First-principles data

* dhcp yttrium (P6<sub>3</sub>/mmc, no. 194): DFT (r2SCAN) width of hyperbolic range 0.00 eV, mean interband ε2 from 800 to 2500 nm 29